Simulation summary

With r2SCAN+rVV10 on rev-vdW-DF2 geometries, we obtain for an ordered monolayer of the thiol C11H22S (R-SH → RS* + ½ H2, R = undec-10-enyl) on bare W(110) (4.04 molecules per nm², 2 per cell) (remark: not checked against measurements) an energy change per molecule on reaction of the gas with the uncoated surface (negative if energy is released) of -3.39 eV and a work function of the bare surface of 5.02 eV. Calculations on an ordered monolayer of the alcohol C18H38O (R-OH → RO* + ½ H2, R = octadecyl) on bare Cu(111) surface (5.21 molecules per nm², 2 per cell) with optB88-vdW on rev-vdW-DF2 geometries (remark: not checked against measurements) yield an energy change per molecule on reaction of the gas with the uncoated surface (negative if energy is released) of -2.23 eV. With optB88-vdW on rev-vdW-DF2 geometries, we obtain for an ordered monolayer of the thiol C11H24S (R-SH → RS* + ½ H2, R = undecyl) on bare (100)-oriented TiN surface (3.2 molecules per nm², 2 per cell) (remark: not checked against measurements) an energy change per molecule on reaction of the gas with the uncoated surface (negative if energy is released) of -2.43 eV. With optB88-vdW on rev-vdW-DF2 geometries, we obtain for an ordered monolayer of the thiol C12H23F3S (R-SH → RS* + H*, R = 12,12,12-trifluorododecyl, H* on a surface anion) on bare (111)-oriented Cu2O surface (2.15 molecules per nm², 2 per cell) (remark: not checked against measurements; a non-stoichiometric surface may be more stable; includes a rearrangement of the surface) an energy change per molecule on reaction of the gas with the uncoated surface (negative if energy is released) of -3.33 eV. Calculations on an ordered monolayer of the alkyne C14H26 (R-C≡CH → RCC* + ½ H2, R = dodecyl) on bare Mo(110) (3.58 molecules per nm², 1 per cell) with rev-vdW-DF2 (remark: not checked against measurements) yield an energy change per molecule on reaction of the gas with the uncoated surface (negative if energy is released) of -4.40 eV, an area-normalised energy of reaction between the uncoated substrate and the vapour (negative when exothermic) of -15.7 eV/nm² and a work function of the bare surface of 4.82 eV. With rev-vdW-DF2, we obtain for an ordered monolayer of the phosphonic acid C2H7O3P (R-PO(OH)2 → RPO3H* + ½ H2, R = ethyl) on bare Ru(0001) surface (3.17 molecules per nm², 1 per cell) (remark: not checked against measurements) an energy change per molecule on reaction of the gas with the uncoated surface (negative if energy is released) of -2.14 eV, an area-normalised energy of reaction between the uncoated substrate and the vapour (negative when exothermic) of -6.8 eV/nm² and a work function of the bare surface of 5.35 eV. With r2SCAN+rVV10 on rev-vdW-DF2 geometries, we obtain for an ordered monolayer of the carboxylic acid C13H23F3O2 (R-COOH → RCOO* + H*, R = 12,12,12-trifluorododecyl, H* on a surface anion) on pristine α-Al2O3(0001) (3.83 molecules per nm², 3 per cell) (remark: not checked against measurements; includes a rearrangement of the surface; a surface atom has sunk, which raises the work function, and another form may be as low) an energy change per molecule on reaction of the gas with the uncoated surface (negative if energy is released) of -3.46 eV. Calculations on an ordered monolayer of the silanetriol C10H7F17O3Si (O-H* + R-Si(OH)3 → O-Si(OH)2R* + H2O, R = 1H,1H,2H,2H-perfluorodecyl) on α-quartz SiO2(0001) with 9.7 geminal silanols per nm² (2.44 molecules per nm², 1 per cell) with r2SCAN+rVV10 on rev-vdW-DF2 geometries (remark: not checked against measurements; the silanes aren't cross-linked) yield an energy change per molecule on reaction of the gas with the uncoated surface (negative if energy is released) of -1.26 eV. Calculations on an ordered monolayer of the sulfonic acid C18H38O3S (R-SO3H → RSO3* + H*, R = octadecyl, H* on a surface anion) on pristine m-HfO2(-111) (4.58 molecules per nm², 2 per cell) with BEEF-vdW on rev-vdW-DF2 geometries (remark: not checked against measurements) yield an energy change per molecule on reaction of the gas with the uncoated surface (negative if energy is released) of -2.66 eV. With rev-vdW-DF2, we obtain for an ordered monolayer of the thiol C11H24S (R-SH → RS* + ½ H2, R = undecyl) on bare Ag(111) surface (4.63 molecules per nm², 1 per cell) (remark: not checked against measurements; without the metal adatoms that real thiolates bind) an energy change per molecule on reaction of the gas with the uncoated surface (negative if energy is released) of -1.56 eV and an area-normalised energy of reaction between the uncoated substrate and the vapour (negative when exothermic) of -7.2 eV/nm². With rev-vdW-DF2, we obtain for an ordered monolayer of the phosphonic acid C8H19O3P (R-PO(OH)2 → RPO3H* + H*, R = octyl, H* on a surface anion) on bare anatase TiO2(101) slab (2.58 molecules per nm², 1 per cell) (remark: not checked against measurements) an energy change per molecule on reaction of the gas with the uncoated surface (negative if energy is released) of -2.78 eV and an area-normalised energy of reaction between the uncoated substrate and the vapour (negative when exothermic) of -7.2 eV/nm². With optB88-vdW on rev-vdW-DF2 geometries, we obtain for an ordered monolayer of the thiol C8H18S (R-SH → RS* + ½ H2, R = octyl) on bare Co(0001) (4.76 molecules per nm², 1 per cell) (remark: not checked against measurements) an energy change per molecule on reaction of the gas with the uncoated surface (negative if energy is released) of -2.52 eV. Calculations on an ordered monolayer of the phosphonic acid C12H27O3P (R-PO(OH)2 → RPO3* + H2, R = dodecyl) on bare Au(111) (4.58 molecules per nm², 1 per cell) with optB88-vdW on rev-vdW-DF2 geometries (remark: not checked against measurements; without the herringbone reconstruction) yield an energy change per molecule on reaction of the gas with the uncoated surface (negative if energy is released) of -0.16 eV. With optB88-vdW on rev-vdW-DF2 geometries, we obtain for an ordered monolayer of the sulfonic acid C12H26O3S (R-SO3H → RSO3* + H*, R = dodecyl, H* on a surface anion) on bare monoclinic WO3(001) (1.84 molecules per nm², 1 per cell) (remark: not checked against measurements; protons moved, so the layer isn't quite the equation's product) an energy change per molecule on reaction of the gas with the uncoated surface (negative if energy is released) of -2.60 eV. With r2SCAN+rVV10 on rev-vdW-DF2 geometries, we obtain for an ordered monolayer of the thiol C10H5F17S (R-SH → RS* + H*, R = 1H,1H,2H,2H-perfluorodecyl, H* on a surface anion) on bare wurtzite ZnO(10-10) (1.99 molecules per nm², 1 per cell) (remark: not checked against measurements) an energy change per molecule on reaction of the gas with the uncoated surface (negative if energy is released) of -2.86 eV. With r2SCAN+rVV10 on rev-vdW-DF2 geometries, we obtain for an ordered monolayer of the sulfonic acid C8H18O3S (R-SO3H → RSO3* + H*, R = octyl, H* on a surface anion) on bare monoclinic ZrO2(-111) (4.51 molecules per nm², 2 per cell) (remark: not checked against measurements) an energy change per molecule on reaction of the gas with the uncoated surface (negative if energy is released) of -3.06 eV.